First-principles data

[r2SCAN meta-GGA] monoclinic Ag6MgY2 (#12): mean Y Bader volume = 15.6 Å^3, mean Mg Bader volume = 7.1 Å^3, mean Ag Bader volume = 24.2 Å^3